Calculated properties

| crystal | space group | system | method | remark | result |
|---|---|---|---|---|---|
| Fe-Co-Mn compound FeCoMn | #62 | uniaxial ε_[010] = +2%, ε⊥ = 0 | DFT-r2SCAN | - | density of states within about 0.4 eV of the Fermi level 1.227 states/eV per atom; energy relative to the unstrained cell 7.656 meV/atom; uniaxial stress, positive in tension 11.65 GPa |
| Hf-Cu-Ga compound Hf6CuGa2 | #189 | - | mBEEF | - | volume 19 Å³ per atom |
| orthorhombic KNbO3 | - | - | DFT-r2SCAN | - | calculated smallest direct gap 3.369 eV |
| titanium nickel germanide (Ti3Ni4Ge4) | #71 | (001) plane strained biaxially by -0.5% | vdW-DF3-opt1 | - | volume 13 Å³ per atom |
| SnGe2C | P3m1 | - | DFT-HSE06 | doubtful: it includes the strain energy of another functional's geometry | energy of formation 1.2 eV per atom |
| AgC2N3 | #62 | (100) plane strained biaxially by +2.4% | HSE12s | - | calculated band gap 5.0 eV |
| iron chromium oxide (Fe2Cr3O12) | #14 | in the Fe2Se3O12 lattice | r2SCAN+rVV10 | - | largest spin moment on one atom 3.947 μB |
| NbO10SbTa2 | #6 | (010) plane strained biaxially by +3% | DFT-PBEsol | - | energy relative to the unstrained cell 13.53 meV/atom; mean in-plane stress, positive in tension 4.633 GPa |